DFT results

MnGa31Sb24As8 (space group Cm) by r2SCAN+rVV10 → E_f -0.2 eV atom⁻¹
thortveitite-type calcium pyroarsenate by r2SCAN+rVV10 → volume 14 Å³/atom
Sc16Cu32Ga15Si (space group Im-3m) by r2SCAN meta-GGA → volume 14 Å³/atom
NaRh6B4(10-10) slab (space group P6/mmm) by r2SCAN meta-GGA (remark: on the NaRh2 side of (10−10), next to Rh) → r2SCAN activation energy for CH4 dissociation from the gas phase 0.106 eV, CH4 dissociation barrier relative to the adsorbed molecule at the r2SCAN level 0.40 eV, E_TS for CH4 dissociation in r2SCAN 0.11 eV, E_ads(dissociated CH4, adjacent fragments, r2SCAN) -0.76 eV
Sc4CuS2 (space group Cmcm) by r2SCAN meta-GGA → E_f -1.3 eV atom⁻¹
CuGa2AsSe2 (space group I-4m2), neutral selenium vacancy defect (v_Se), Se-rich chemical potentials by r2SCAN meta-GGA → ΔE_f 3.0 eV
L12 CrPt3 by r2SCAN meta-GGA → B_0 237 GPa
Pb7Sn8MoTe16 (space group Fmm2) by r2SCAN+rVV10 → E_f -0.3 eV atom⁻¹
Y4Ge5Si2 (space group C2221) by r2SCAN meta-GGA → magnetic moment 0.0 μB per atom
YNiZn(101) slab (space group Pnma), spin polarization neglected by r2SCAN meta-GGA → surface energy σ 1.3 J m⁻²
ScCdSn (space group I4/mmm) by r2SCAN+rVV10 → Wulff-shape surface energy Σγ_hkl A_hkl/ΣA_hkl 0.99 J m⁻², flatness of the Wulff construction 1.13, elongation of the equilibrium morphology 1, sphericity of the Wulff shape 0.89, E_form (5 nm NP) -0.289 eV atom⁻¹
Nd2InTe(10-14) slab (space group R-3m) by r2SCAN meta-GGA → surface energy σ 0.7 J m⁻²
FePS (space group P21/c) by HSE06 hybrid DFT → computed E_gap 1.2 eV; vs experiment: band gap 0.25 eV (arsenopyrite type, ceramic, thermal gap, from data above 500 K, resistivity versus temperature)
Sr4CaO5 (space group R-3m) by r2SCAN meta-GGA → mass density 4.75 g cm⁻³, decomposition energy (negative if stable) 18 meV per atom, E_coh per atom 5.34 eV atom⁻¹
LiNi4Cu7 (space group P4mm) by r2SCAN meta-GGA (remark: the magnetic order is undecided) → max. atomic moment 0.71 μB, magnetisation μ_0M 0.22 T, modulus of the electron spin polarization P(E_F) 47 %, ferromagnetic stabilization energy relative to the lowest competing magnetic order 2 meV per magnetic atom
Ba7Bi4O (space group C2/m) by r2SCAN meta-GGA → optical dielectric constant calculated with r2SCAN 7.74